First-principles data

r2SCAN gives a defect pair of P on the Si site and F on the C site in 4H-CSi (4H polytype, charge 0, on the Si site with 4 C at 1.89 to 1.90 Å and the C site with 4 Si at 1.89 Å) (remark: such values missed their lab check) an initial-state C 1s binding-energy shift from the perfect crystal (one atom 2.9 Å from the defect's centre) of 0.18 eV, an initial-state C 1s binding-energy shift from the perfect crystal (one atom 3.0 Å from the defect's centre, the lower in value of 2 sorts there) of -0.11 eV, an initial-state C 1s binding-energy shift from the perfect crystal (one atom 3.0 Å from the defect's centre, the higher in value of 2 sorts there) of 0.22 eV, an initial-state C 1s binding-energy shift from the perfect crystal (one atom 3.2 Å from the defect's centre) of 0.35 eV, an initial-state Si 2p binding-energy shift from the perfect crystal (one atom 3.5 Å from the defect's centre) of 0.06 eV and an initial-state C 1s binding-energy shift from the perfect crystal (one atom 3.7 Å from the defect's centre) of -0.07 eV.